Simulation summary

gas-phase dissociation YEt2(NH2)⁻ (rearranged) → YEt2 + NH2⁻
functional: ωB97M-V//ωB97X-D3(BJ)
remark: not checked against measurements
dissociation energy D_0: 3.96 eV

gas-phase dissociation Co(CO)2(NO)(NCMe)⁻ (in loosely held pieces) → Co(CO)2(NCMe)⁻ + NO, NCMe: acetonitrile
functional: ωB97M-V//ωB97X-D3(BJ)
remark: not checked against measurements; the double hybrid and the other functionals disagree; the ion may have a lower form; spin-contaminated
dissociation energy D_0: 1.26 eV

the gas-phase dissociation CuF(hfac)⁻ → Cu(hfac)⁻ + F, hfac: hexafluoroacetylacetonato
functional: ωB97M-V//ωB97X-D3(BJ)
remark: not checked against measurements
dissociation energy D_0: 5.25 eV

gas-phase dissociation V(NtBu)Br3⁻ → VBr3 + NtBu⁻
functional: ωB97M-V//ωB97X-D3(BJ)
remark: not checked against measurements; the double hybrid and the other functionals disagree
dissociation energy D_0: 6.46 eV

the gas-phase dissociation MnCp(CO)(NH3)⁻ (in loosely held pieces) → Mn(CO)(NH3)⁻ + Cp
functional: ωB97M-V//ωB97X-D3(BJ)
remark: not checked against measurements; spin-contaminated; a ground state's spin is unsure
dissociation energy D_0: 3.32 eV

gas-phase dissociation PtF(acac)⁺ → PtF⁺ + acac, acac: acetylacetonato
functional: ωB97M-V//ωB97X-D3(BJ)
remark: not checked against measurements; includes a large, rough spin-orbit shift; a ground state's spin is unsure
dissociation energy D_0: 5.00 eV

gas-phase dissociation In(NH2)(NHtBu)2⁻ → In(NHtBu)2⁻ + NH2
functional: ωB97M-V//ωB97X-D3(BJ)
remark: not checked against measurements
dissociation energy D_0: 1.73 eV

gas-phase dissociation SbH2(OtBu)⁺ → SbH(OtBu)⁺ + H
functional: ωB97M-V//ωB97X-D3(BJ)
remark: not checked against measurements; the ion is at best metastable
dissociation energy D_0: 1.48 eV

the gas-phase dissociation Ti(OMe)4(OMe2)⁻ → Ti(OMe)3(OMe2) + OCH3⁻
functional: ωB97M-V//ωB97X-D3(BJ)
remark: not checked against measurements
dissociation energy D_0: 2.80 eV

gas-phase dissociation MoF5(hmds)⁻ → MoF4(hmds) + F⁻, hmds: bis(trimethylsilyl)amido
functional: ωB97M-V//ωB97X-D3(BJ)
remark: not checked against measurements
dissociation energy D_0: 3.58 eV

the gas-phase dissociation IrCp(vtms)⁻ (rearranged) → IrCp⁻ + SiMe3(vinyl), vtms: vinyltrimethylsilane
functional: ωB97M-V//ωB97X-D3(BJ)
remark: not checked against measurements
dissociation energy D_0: 3.20 eV

gas-phase dissociation TeH(NEt2)⁻ (in loosely held pieces) → Te(NEt2) + H⁻
functional: ωB97M-V//ωB97X-D3(BJ)
remark: not checked against measurements
dissociation energy D_0: 2.47 eV

gas-phase dissociation Ge(NMe2)3⁺ → Ge(NMe2)2 + NMe2⁺ (rearranged)
functional: ωB97M-V//ωB97X-D3(BJ)
remark: not checked against measurements
dissociation energy D_0: 1.15 eV

gas-phase dissociation MgCp(CF3)⁺ → MgCp⁺ + CF3
functional: ωB97M-V//ωB97X-D3(BJ)
remark: not checked against measurements
dissociation energy D_0: 0.66 eV

gas-phase dissociation VO(OEt)3⁻ → VO(OEt)2 + OEt⁻
functional: ωB97M-V//ωB97X-D3(BJ)
remark: not checked against measurements
dissociation energy D_0: 3.48 eV

gas-phase dissociation Cu(dmae)2⁺ → Cu(dmae) + dmae⁺ (rearranged), dmae: 2-dimethylaminoethoxo
functional: ωB97M-V//ωB97X-D3(BJ)
remark: not checked against measurements
dissociation energy D_0: 1.55 eV

the gas-phase dissociation MgCp(SiMe3)⁻ → Mg(SiMe3)⁻ + Cp
functional: ωB97M-V//ωB97X-D3(BJ)
remark: not checked against measurements; the ion is at best metastable
dissociation energy D_0: 2.64 eV

the gas-phase dissociation SbMe2(NEt2)⁺ → SbMe2 + NEt2⁺ (rearranged)
functional: ωB97M-V//ωB97X-D3(BJ)
remark: not checked against measurements
dissociation energy D_0: 0.17 eV

gas-phase dissociation BMe2(dmp)⁺ → BMe(dmp)⁺ + CH3, dmp: 3-dimethylaminopropyl
functional: ωB97M-V//ωB97X-D3(BJ)
remark: not checked against measurements
dissociation energy D_0: 0.32 eV